Computed values

- CaAl₃ in P6₃/mmc, (11-20) face: r2SCAN+rVV10 workfunction 3.73 eV
- Re3Pt4 in P63/m, (0001) surface: DFT (r2SCAN) workfunction 5.40 eV
- V₂MoC₃ in C2/m, (131) face: DFT (r2SCAN) workfunction 4.27 eV
- Ba₂PtScO₃ in P4/nmm, (201) face: DFT (r2SCAN) workfunction 1.82 eV
- TiTa₄N₅ in R-3m, (01-18) face: DFT (r2SCAN) workfunction 3.44 eV
- MoRe₂B in Cmcm, (021) face: DFT-PBEsol workfunction 4.75 eV
- Ac3O4 in P-3m1, (01-12) surface: DFT (r2SCAN) workfunction 2.17 eV
- LaCo₂Si₂ in P2₁/c, (100) face, ISPIN = 1: DFT (r2SCAN) workfunction 4.52 eV
- Lu₆MgPt₇ in R-3, (3-1-21) face: DFT (r2SCAN) workfunction 3.55 eV
- Nb₂N₃ in P4₂/nmc, (112) face: DFT (r2SCAN) workfunction 4.18 eV
- NiCu₂Au₅ in P4/mmm, (112) face, ISPIN = 1: DFT (r2SCAN) workfunction 5.07 eV
- Ni₄SnGe in P2₁/m, (10-1) face, ISPIN = 1: DFT (r2SCAN) workfunction 4.65 eV
- LiTiPt₂ in Fm-3m, (331) face: DFT (r2SCAN) workfunction 4.11 eV
- Mg4W13Ru12 in I-43m, (100) surface: DFT (r2SCAN) workfunction 4.28 eV
- Hf₅Pt₂In₄ in Pnma, (001) face: DFT (r2SCAN) workfunction 4.22 eV
- PrPtSb in P-6m2, (11-22) face: DFT (r2SCAN) workfunction 3.90 eV